According to AM05, neutral gold on the silver site in Ba₈AuAg₃ (R-3m) (24-atom cell) has a DOS near EF (about ±0.4 eV) of 0.679 states/eV per atom.